Simulation summary

zinc-blende AlSb, molybdenum at an interstitial site (Mo_i) by HSE06 (remark: a lower state may be missing; this method missed its lab check on levels) => 300 K emission peak width (FWHM) for capture of a CBM electron by the +1 charge state 0.21 eV
beta-Si3N4 (P63/m), Al on Si's site by HSE06 (remark: not checked against measurements) => 300 K emission peak width (FWHM) for capture of a CBM electron by the 0 charge state 0.68 eV
CuAu-I AlGaAs2, tantalum at an interstitial site (Ta_i), an ordered alloy by DD-RSH-CAM (remark: a lower state may be missing; this method missed its lab check on levels) => 300 K emission peak width (FWHM) for capture of a CBM electron by the +2 charge state 0.23 eV
rutile SnO2 (P42/mnm, no. 136), tungsten incorporated on the tin sublattice (W_Sn) by HSE06 => emission FWHM at room temperature for hole capture in charge state +1 0.65 eV